clean (110) surface of tungsten, surface W atom (bonded to 10 W, and to N of the adsorbate; 0.2 Å above the adsorbate-free surface's top heavy atom; one of 3 alike) beside reacted Mo(NtBu)2(NMe2)2 (split into C10H24MoN3 (on W) and C2H6N (on W)), surface concentration Γ = 0.67 nm⁻² by PBEsol ΔSCF on r2SCAN+rVV10 geometries (remark: its lab check passed, but had no case like this; other products may be lower) → core-level W 4f7/2 binding energy (from the Fermi level, calibrated to one measured line) 31.35 eV, core-level W 4f7/2 binding-energy shift (relative to the substrate's own line) -0.04 eV